LiZn2ScSe4 in I-42m, under 1.5 GPa / SG4 / mean electronic relative permittivity 6.443 / long-wavelength refractive index (mean over directions) 2.538 / birefringence (extraordinary less ordinary index) 0.070
NaIrS2 in R-3m / PBEsol (remark: doubtful) / mean electronic relative permittivity 10.14 / long-wavelength refractive index (mean over directions) 3.185